Computed values

## RuB [P-6m2], Mo substituting for Ru, 1 in 18
SG4 results
density of electronic states g(E) within roughly 0.4 eV on either side of the Fermi level: 0.344 states/eV per atom

## Ba2AuSb [P4/mmm]
DFT (r2SCAN) results
density of electronic states g(E) within roughly 0.4 eV on either side of the Fermi level: 0.327 states/eV per atom

## Ba5Bi2P [P-1], Se atom occupying a P lattice site, substituted fraction x = 1/4
hybrid DFT (HSE06) results
density of electronic states g(E) within roughly 0.4 eV on either side of the Fermi level: 0.539 states/eV per atom

## Pd5SiY [P4/mmm], Ni atom occupying a Pd lattice site (12-fold site), substituted fraction x = 1/20
rMS-RPBEl results
density of electronic states g(E) within roughly 0.4 eV on either side of the Fermi level: 0.209 states/eV per atom

## Sr4Zn2AlSi5 [P-6m2], Ga substituting for Zn, 1 in 6
DFT (LDA) results
remark: doubtful: the cells may differ in a second way, such as a distortion that only some of them made, so their differences needn't come from the stated change
density of electronic states g(E) within roughly 0.4 eV on either side of the Fermi level: 0.384 states/eV per atom

## AgCu8 [I4/mmm], In atom occupying an Ag lattice site, substituted fraction x = 1/5
r²SCAN+SOC results
density of electronic states g(E) within roughly 0.4 eV on either side of the Fermi level: 0.285 states/eV per atom

## Co12Nb2TaW [P3m1]
DFT (r2SCAN) results
density of electronic states g(E) within roughly 0.4 eV on either side of the Fermi level: 0.839 states/eV per atom

## MoS8SnW2 [Pmm2], Ta atom occupying a W lattice site (site 1 of 2), substituted fraction x = 1/4
rVV10 results
density of electronic states g(E) within roughly 0.4 eV on either side of the Fermi level: 0.319 states/eV per atom